DFT results

compound & space group & functional & result \\
\hline
V2O3F3 & Cm & r2SCAN+U+rVV10 & m*e (∥ layers) 1.2 m_e; electron effective mass for density of states calculations 3.3 m_e; electron effective density of states (Nc) at room temperature 1.5e+20 cm^-3; energy of the next same-spin conduction band above the lowest conduction band 0.25 eV; mh 5.5 m_e; intralayer hole effective mass 3.7 m_e \\
HfS2Br2 & P-1, no. 2 & r2SCAN+rVV10 & m*e (∥ layers) 4.7 m_e; electron effective mass for density of states calculations 6.1 m_e; electron effective density of states (Nc) at room temperature 3.8e+20 cm^-3; ΔE to next CB 0.64 eV; mh 2.1 m_e; intralayer hole effective mass 2.4 m_e \\
Ta2SiTe4 & P21/c, no. 14 & r2SCAN+rVV10 & m*e (∥ layers) 0.30 m_e; electron effective mass for density of states calculations 0.83 m_e; electron effective density of states (Nc) at room temperature 1.9e+19 cm^-3; ΔE to next CB 0.02 eV; mh 0.78 m_e; intralayer hole effective mass 0.66 m_e \\
SrSnBr4 & C2/m & r2SCAN+rVV10 & m*e (∥ layers) 0.48 m_e; electron effective mass for density of states calculations 0.89 m_e; electron effective density of states (Nc) at room temperature 2.1e+19 cm^-3; ΔE to next CB 1.21 eV; mh 1.1 m_e; intralayer hole effective mass 0.95 m_e \\
PaNaBr4 & C2/m, no. 12 & r2SCAN+rVV10 & m*e (∥ layers) 7.3 m_e; electron effective mass for density of states calculations 12 m_e; electron effective density of states (Nc) at room temperature 1.1e+21 cm^-3; energy of the next same-spin conduction band above the lowest conduction band 0.00 eV; opposite-spin CB edge relative to the overall CB minimum 0.20 eV; mh 4.5 m_e \\
K2CaSn2S4 & C2/m & r2SCAN+rVV10 & m*e (∥ layers) 0.37 m_e; electron effective mass for density of states calculations 1.1 m_e; electron effective density of states (Nc) at room temperature 2.8e+19 cm^-3; ΔE to next CB 0.84 eV; mh 0.93 m_e; intralayer hole effective mass 1.0 m_e \\
V6O5F19 & P1 & r2SCAN+U+rVV10 & m*e (∥ layers) 6.3 m_e; electron effective mass for density of states calculations 11 m_e; electron effective density of states (Nc) at room temperature 9.6e+20 cm^-3; energy of the next same-spin conduction band above the lowest conduction band 0.03 eV; mh 19 m_e; intralayer hole effective mass 13 m_e \\
ThTe3 (thorium tritelluride) & Cmcm, no. 63 & r2SCAN+rVV10 & m*e (∥ layers) 0.22 m_e; electron effective mass for density of states calculations 1.5 m_e; electron effective density of states (Nc) at room temperature 4.6e+19 cm^-3; ΔE to next CB 0.23 eV; mh 1.3 m_e; intralayer hole effective mass 1.1 m_e \\
CdGeI4 & C2/m & r2SCAN+rVV10 & m*e (∥ layers) 0.46 m_e; electron effective mass for density of states calculations 0.87 m_e; electron effective density of states (Nc) at room temperature 2e+19 cm^-3; ΔE to next CB 0.81 eV; mh 1.0 m_e; intralayer hole effective mass 0.85 m_e \\
YScI6 & C2 & r2SCAN+rVV10 & m*e (∥ layers) 1.6 m_e; electron effective mass for density of states calculations 2.3 m_e; electron effective density of states (Nc) at room temperature 8.6e+19 cm^-3; ΔE to next CB 0.05 eV; mh 1.2 m_e; intralayer hole effective mass 2.0 m_e \\
Al2SnCl8 & C2/c & r2SCAN+rVV10 & m*e (∥ layers) 1.8 m_e; electron effective mass for density of states calculations 4.6 m_e; electron effective density of states (Nc) at room temperature 2.5e+20 cm^-3; ΔE to next CB 0.00 eV; mh 4.5 m_e; intralayer hole effective mass 4.1 m_e \\
PtMn2Se6 & C2/m, no. 12 & r2SCAN+rVV10 & m*e (∥ layers) 0.83 m_e; electron effective mass for density of states calculations 3.8 m_e; electron effective density of states (Nc) at room temperature 1.8e+20 cm^-3; energy of the next same-spin conduction band above the lowest conduction band 0.10 eV; mh 0.87 m_e; intralayer hole effective mass 1.8 m_e \\
C2H10F10N2Np2 & C2/c, no. 15 & r2SCAN+rVV10 & m*e (∥ layers) 20 m_e; electron effective mass for density of states calculations 11 m_e; electron effective density of states (Nc) at room temperature 8.7e+20 cm^-3; energy of the next same-spin conduction band above the lowest conduction band 0.00 eV; opposite-spin CB edge relative to the overall CB minimum 0.95 eV; mh 19 m_e \\
TiBiO3Cl & C2/m, no. 12 & r2SCAN+rVV10 & m*e (∥ layers) 2.0 m_e; electron effective mass for density of states calculations 4.4 m_e; electron effective density of states (Nc) at room temperature 2.3e+20 cm^-3; ΔE to next CB 0.15 eV; mh 3.6 m_e; intralayer hole effective mass 3.2 m_e \\
Au2SnF8 & P-1 & r2SCAN+rVV10 & m*e (∥ layers) 3.3 m_e; electron effective mass for density of states calculations 10 m_e; electron effective density of states (Nc) at room temperature 8.3e+20 cm^-3; ΔE to next CB 1.70 eV; mh 16 m_e; intralayer hole effective mass 16 m_e \\
CmSbBr6 & C2, no. 5 & r2SCAN+rVV10 & m*e (∥ layers) 39 m_e; electron effective mass for density of states calculations 15 m_e; electron effective density of states (Nc) at room temperature 1.5e+21 cm^-3; energy of the next same-spin conduction band above the lowest conduction band 0.00 eV; opposite-spin CB edge relative to the overall CB minimum 0.35 eV; mh 2.0 m_e \\